Simulation summary

[r2SCAN] monoclinic Ti5CN4 in C2/m, #12, neutral Ti-site vacancy (VTi) (next to 2 C and 4 N), 30-atom host supercell: mean outward shift of the defect site's first shell of neighbours = 0.078 Å, largest shift of a host atom = 0.107 Å
[HSE06] trigonal lithium indium ditelluride in P3m1, #156: calculated smallest direct gap = 0.696 eV [experiment: LiInTe2 (chalcopyrite, I-42d): band gap 1.46 eV]
[PBEsol] Au2AgSn in P-6m2, (11-20) surface, 6.3 Å film: surface energy = 0.75 J/m²
[PBEsol] CuAu-ordered Ga2PAs in P-4m2, neutral As vacancy, 32-atom cell, from the pure elements: defect formation energy = 3.09 eV
[PBEsol] tetragonal BaSrTiO4 in I4mm, #107, neutral Ba on the Sr site (BaSr), 35-atom host supercell: mean outward shift of the defect site's first shell of neighbours = 0.049 Å, largest shift of a host atom = 0.077 Å
[WC] orthorhombic BaSrTiVO6 in Pmmm, #47: density of states within about 0.4 eV of the Fermi level = 0.231 states/eV per atom, spin polarisation near the Fermi level = 60.90 %
[PBE] CuPt-type InGaAs2, Si substitutional on Ga (SiGa), site fraction 1/7: substitution energy = 1.24 eV
[LDA (VWN)] WMoN2 in Pmc21, Ta substituting for W, 25% Ta: density of states within about 0.4 eV of the Fermi level = 0.411 states/eV per atom
[PET-MAD-S 1.6 (machine-learned potential)] monoclinic magnesium metaphosphate in C2/m, #12: volume = 11.3 Å³ per atom
[PBEsol] wolfram(1 1 1) surface, slab thickness = 5.5 Å: work function = 4.28 eV [experiment: work function 4.44 eV (single crystal, (111) face, recommended from several methods)]
[WC] rock salt caesium chloride(1 1 0) surface in Fm-3m, #225, slab thickness = 22.5 Å: ionization potential = 5.23 eV [experiment: CsCl (Pm-3m): ionisation energy 7.71 eV (photoelectric threshold)]
[r2SCAN+D3(BJ)] tetragonal zinc dichloride in P42/nmc, #137, atomically thin sheet, 2-layer-thick film: ionization potential = 8.05 eV
[PBEsol] orthorhombic Pt2GeSi(0 1 0) surface in Pmc21, #26, slab thickness = 6.0 Å: surface energy = 1.94 J/m²
[PBEsol] vacancy-ordered double perovskite cesium hexachlorotellurate(1 1 1) surface in Fm-3m, #225, slab thickness = 12.5 Å: ionization potential = 6.15 eV
[PBEsol] orthorhombic Ge2N2O in Cmc21, #36, neutral Li interstitial (Li_i), vs. pure elements, 30 atoms/cell: defect formation energy = -0.61 eV
[PW91] TiCu, (001)-oriented film, thickness ~12 Å, W replacing the outermost Ti atoms: density of states within about 0.2 eV of the Fermi level = 0.915 states/eV per atom
[PBEsol] Ti3CN2 in P-3m1, neutral B interstitial, 24-atom cell: largest shift of a host atom = 0.452 Å
[PBEsol] trigonal lanthanum yttriate in P3m1, #156: lattice constant a = 3.779 Å, lattice constant c = 5.912 Å, density = 6.263 g/cm³, mean distance to the nearest neighbour = 2.308 Å, shortest distance between two atoms = 2.204 Å
[vdW-DF] MoSSe in Cm (remark: doubtful: it includes the strain energy of another functional's geometry): energy of formation = -0.71 eV per atom
[LDA] trigonal RuCo2 in P-3m1, #164 (remark: not the ground state): net moment = 0.77 μB per atom
[PBE+D4] tetragonal lithium fluoride in I4/mmm, #139, neutral H interstitial (H_i), 32-atom supercell at +0.5% (001) epitaxial strain: net spin moment of the cell = 0.906 μB, largest spin moment on one atom = 0.884 μB
[PBE] monoclinic Rb2Cd8As3P3 in P2/m, #10: volume = 27.1 Å³ per atom
[PBEsol+D3(BJ)] β-HgS in F-43m, (110) surface, 10.4 Å film (remark: doubtful: it includes the strain energy of another functional's geometry): surface energy = 0.47 J/m²
[r2SCAN] orthorhombic Ag2NiSn(1 0 0) surface in Pmn21, #31, slab thickness = 4.6 Å: density of states within about 0.2 eV of the Fermi level = 0.532 states/eV per atom
[PBE] Heusler Ni2MnSn(1 1 0) surface, slab thickness = 4.3 Å: density of states within about 0.2 eV of the Fermi level = 0.741 states/eV per atom, spin polarisation near the Fermi level = -16.55 %, largest spin moment on one atom = 3.792 μB
[PBEsol] orthorhombic FeNi3B2(1 1 0) surface in Fmm2, #42, slab thickness = 5.4 Å (remark: not the ground state): density of states within about 0.2 eV of the Fermi level = 0.897 states/eV per atom, spin polarisation near the Fermi level = -47.22 %, largest spin moment on one atom = 2.490 μB
[HSEsol] 2H-SiC in P63mc, (10-10) surface, 8.0 Å film, hydrogen-capped: electron affinity = 1.73 eV
[PBEsol] orthorhombic MoCo2B4(0 0 1) surface in Immm, #71, slab thickness = 12.3 Å: work function = 5.15 eV
[AM05] Ga3As2Sb in Imm2, (010) surface, 6.3 Å film: ionization potential = 4.51 eV
[PBEsol] Pb3SSe2 in Immm, (100) surface, 8.5 Å film: mean distance to the nearest neighbour = 2.778 Å, distance between the film's outermost nuclei = 6.383 Å, shortest distance between two atoms = 2.721 Å
[rev-vdW-DF2] HfTe2 in P-3m1, sheet, 3 layers: work function = 4.95 eV
[MACE-MPA-0 (machine-learned potential)] monoclinic HfTiSiGe in Pm, #6 (remark: without LO-TO splitting): top optical phonon = 341 cm⁻¹